r2SCAN predicts that Cu3Ni2Rh2 (C2/m, #12) has a magnetic moment of 0.40 μB/atom.

PBEsol predicts that LiO3Sb (R-3c, #167) has a computed smallest direct gap of 2.219 eV.

PBEsol predicts that Ta2Nb3C4 (C2/m) has a density of states within about 0.4 eV of the Fermi level of 0.326 states/eV per atom.

HSE12s gives the (110) face of La2NiSn4 (Amm2, #38) (8.0-Å-thick slab) (remark: doubtful: it includes the strain energy of another functional's geometry) a surface energy of 1.03 J/m2.

r2SCAN predicts that Al7La2Mg (P-4m2, #115) has a density of states within about 0.4 eV of the Fermi level of 0.440 states/eV per atom.

PBEsol gives CNOTi6 (P4_2nm, #102) a bulk modulus of 206 GPa.

LDA predicts that the Ca_Mg defect in MgPtRh2 (P4/mmm, #123) (substituted fraction x = 1/8) (remark: doubtful: it includes the strain energy of another functional's geometry) has a substitution energy of 0.56 eV.

HSE06 gives the (11-20) face of CGaNb2 (R-3m, #166) (6.2-Å-thick slab) a computed band gap of 0.00 eV.